Computed values

HSE12s run on VSn2Se6 (space group R-3), two-dimensional crystal, 1 layer (remark: not the ground state; doubtful) finished: theoretical Eg = 0.00 eV
DFT (r2SCAN) run on Hf3ZrMn2GaSb2 (space group Amm2) (remark: not the ground state) finished: theoretical Eg = 0.00 eV